First-principles data

Compound  Symmetry  System  Functional  (010) out-of-plane strain [%]
lead oxide (PbO)  Pmn2_1, No. 31  (010)-plane biaxial strain: +1.5%  rev-vdW-DF2  -0.991
Pb3ZrTi2O9  Pmm2  +3% biaxial strain in the (010) plane  r²SCAN  -2.041